## α-cristobalite SiO2(101) with 4.9 single Si-OH groups per nm², reaction O-H* + AlEt3 → O-AlEt2* + C2H6 (first ligand exchange), 1.63 nm² surface cell
transition-state theory on r²SCAN+rVV10 results
remark: this method missed its lab check on barriers
log10 of the rate constant in s⁻¹ from the adsorbed state at 100 °C: 6.6
log10 of the rate constant in s⁻¹ from the adsorbed state at 200 °C: 7.9
log10 of the rate constant in s⁻¹ from the adsorbed state at 300 °C: 8.7
log10 of the rate constant in s⁻¹ from the adsorbed state at 400 °C: 9.3

## otherwise hydrogen-covered silicon (110) surface, reaction SiH2Cl* + H* → SiH2* + HCl(g) (elimination from an adsorbed fragment; the group's Cl leaves with the other site's H, and its Si atom bonds to that site) at two bonded surface atoms (Si-SiH2Cl and Si-H), 1.25 nm² surface cell
transition-state theory on rev-vdW-DF2//r²SCAN+rVV10 results
remark: not checked against measurements; a lower path may exist
log10 of the rate constant in s⁻¹ at 400 °C: -6.2
log10 of the rate constant in s⁻¹ at 600 °C: -1.7
log10 of the rate constant in s⁻¹ at 800 °C: 1.1
log10 of the rate constant in s⁻¹ at 1000 °C: 3.1

## otherwise clean Si(001)-2×1, with its top layer of Ge, reaction C(CH3)3* → H* + CH2C(CH3)2(g) (β-hydride elimination; the group's β H atom goes to a surface Ge atom that is two bonds from its site) at the two atoms of one dimer (Ge-C(CH3)3 and Ge-H), 2.36 nm² cell
transition-state theory on RPBE//r²SCAN+rVV10 results
remark: not checked against measurements; a spin crossing wasn't calculated; a state with two lone dangling bonds may have a lower, spin-polarized form
log10 of the rate constant in s⁻¹ at 400 °C: 0.3
log10 of the rate constant in s⁻¹ at 600 °C: 3.3
log10 of the rate constant in s⁻¹ at 800 °C: 5.2
log10 of the rate constant in s⁻¹ at 1000 °C: 6.5